beta-silicon nitride, -0.75% biaxial strain parallel to (10-10) by DFT-PBEsol → harmonic average of the effective mass of holes over crystal directions 1.019 m0, strain-induced change in total energy 1.820 meV/atom, direction-averaged in-plane stress σip (positive for tension) -3.608 GPa
NaAsSSe in R3m by revPBE+D3(BJ) (remark: doubtful) → harmonic average of the effective mass of holes over crystal directions 0.753 m0
w-BN in P63mc, -2.4% uniaxial strain along [1-100] by GLLB-SC → harmonic average of the effective mass of holes over crystal directions 0.690 m0
Sn5Ge3O8 in Imm2, +1.5% biaxial strain in the (001) plane by DFT-r2SCAN → harmonic average of the effective mass of holes over crystal directions 1.548 m0
cubic lanthana by DFT-PBE (remark: doubtful) → harmonic average of the effective mass of holes over crystal directions 1.832 m0
Ga8Te3Se3S2 in Pm by PBE+D3(BJ) → harmonic average of the effective mass of holes over crystal directions 0.220 m0
KAlTi2O6 in Pmm2 by DFT-PBEsol (remark: doubtful) → harmonic average of the effective mass of holes over crystal directions 2.712 m0
WS2, sheet, -0.5% biaxial strain in its plane by GLLB-SC → harmonic average of the effective mass of holes over crystal directions 0.411 m0
Ba2CaTi3O9 in P4/mmm by DFT-PBE (remark: doubtful) → harmonic average of the effective mass of holes over crystal directions 1.260 m0
SnGeSi2O8 in Pm by DFT (LDA) → harmonic average of the effective mass of holes over crystal directions 1.382 m0
Sr2AlNbO6 in P4/mmm by DFT-PBE (remark: doubtful) → harmonic average of the effective mass of holes over crystal directions 1.248 m0
SnSi11 in C2, constrained to the GeSi11 lattice by DFT-PBE → harmonic average of the effective mass of holes over crystal directions 0.218 m0